Crystal	Space group	Functional	Energy relative to the composition-weighted average of CdIn2GeSbAs3 and CdAl2GeSbAs3 in their Cm forms [meV per atom]
CdAlInGeSbAs3	P1	OFR2	-1.236